According to DFT-HSE06, a substitutional Sc impurity at the In site in In₂GeSiO₇ (Cm, No. 8) (1/6 substitution) (remark: doubtful: it includes the strain energy of another functional's geometry) has a substitutional energy of -5.35 eV.

At the DFT-r2SCAN level, a substitutional Y impurity at the Sc site in Sc₂Fe₃Al (P6₃/mmc, No. 194) (1/12 substitution) shows a substitutional energy of 0.65 eV.